First-principles data

r2SCAN+rVV10 run on In3Ga2Bi2 in C2/m finished: interband ε2 (0.5 eV) = 90, interband ε2 (0.75 eV) = 72, interband ε2 (1 eV) = 69, interband ε2 (1.25 eV) = 55, interband ε2 (1.5 eV) = 49, interband ε2 (2 eV) = 30
r2SCAN run on Ba₄GeSb in Pnma finished: electrons per atom (filled shells, Ba 5p) = 6.0, band centre from the Fermi level (filled shells, Ba 5p) = -14.62 eV, electrons per atom (filled shells, Ge 4s) = 1.8, band centre from the Fermi level (filled shells, Ge 4s) = -7.49 eV, electrons per atom (filled shells, Ge 4p) = 4.3, band centre from the Fermi level (filled shells, Ge 4p) = -1.31 eV
r2SCAN+rVV10 run on Al₂Na₂Se₃S in C2 finished: electron mass (normal to the ab plane) = 0.25 m_e, electron mass (along b) = 0.26 m_e, electron mass (along a) = 0.27 m_e
r2SCAN run on Au₂PtMg₆ in P-62m finished: energy of formation = -0.59 eV per atom
r2SCAN run on PtPbF₆ in R-3m finished: bulk over shear modulus = 3.24, longitudinal sound speed = 3.50 km/s, transverse sound speed = 1.64 km/s, mean sound speed = 1.84 km/s, Debye temperature = 230 K, minimum lattice thermal conductivity = 0.66 W/(m K)
r2SCAN run on NpLi₂N₂ in P-3m1 finished: quadrupole coupling size (N) = 0.117 MHz, highest NQR line (N) = 0.088 MHz
r2SCAN run on RuMgGe in P4/nmm finished: absorption of a small sphere in water (400 to 700 nm) = 17 μm²/μm³, absorption of a small sphere in water (700 to 1350 nm) = 3.5 μm²/μm³
r2SCAN run on Ni₇Mn in Fm-3m finished: mean Bader charge (Mn) = 0.67 e, mean Bader charge (Ni) = -0.10 e